Calculations on interstitial H in a-InGaZnO4 cooled at a rate of 3 K ps⁻¹ (168-atom sample no. 3) with HSE06 + transition-state theory with r2SCAN prefactors (remark: a learned potential made the glass; the activation energy is too high, to judge by measurements) yield an E_a(D) of the defect (q = +1, 100–400 °C) of 1.06 eV and a lg(D_0 / cm² s⁻¹), charge state +1, Arrhenius fit over 100–400 °C of -2.1.